compound  symmetry  system  theory  remark  principal ²⁹Si hyperfine value (smallest in size) [MHz]  principal ²⁹Si hyperfine value (middle in size) [MHz]  principal ²⁹Si hyperfine value (largest in size) [MHz]
3C-SiC  F-43m  B on C's site next to B on C's site, 3C polytype, charge -1, spin 1/2, about C2v symmetry, nucleus: Si with 3 C at 1.89 to 1.90 Å and 1 B at 1.92 Å, 1.92 Å from the atom with the most spin, mean of 4 alike  HSE06  the isotropic part lacks core polarization  13.9  14.3  15.4
diamond cubic Si  Fd-3m  Au on Si's site next to Sb on Si's site, charge 0, spin 1, about C3v symmetry, nucleus: Si with 4 Si at 2.36 Å, 5.9 Å from the atom with the most spin, mean of 6 alike  HSE06  the ground state is unsure; the isotropic part lacks core polarization  -9.34  -9.64  -16.3
zinc-blende SiGe  F-43m  Hg_Si, an ordered alloy, charge -1, spin 1/2, about Cs symmetry, nucleus: Si with 4 Ge at 2.39 to 2.41 Å, 6.15 Å from the atom with the most spin, mean of 2 alike  HSE06  sensitive to the k-mesh; the isotropic part lacks core polarization  -9.41  -9.98  -21.3
α-quartz silica  P3221  Cu_i-Sn_Si complex, charge 0, spin 1/2, about C1 symmetry, nucleus: Si with 4 O at 1.59 to 1.62 Å, 3.21 Å from the atom with the most spin  HSE06  this charge is never the stable one; the isotropic part lacks core polarization  -2.15  -2.40  -6.06
hafnium silicate  I41/amd  Sb_Hf, charge -2, spin 1/2, about D2d symmetry, nucleus: Si with 4 O at 1.61 to 1.65 Å, 3.03 Å from the atom with the most spin, mean of 2 alike  HSE06  this charge is never the stable one; the isotropic part lacks core polarization  3.98  4.43  4.57
beta-silicon nitride  -  vanadium-for-silicon substitution, charge -1, spin 1, about Cs symmetry, nucleus: Si with 4 N at 1.67 to 1.75 Å, 3.07 Å from the atom with the most spin, mean of 2 alike  HSE06  the isotropic part lacks core polarization  -8.06  -8.24  -9.83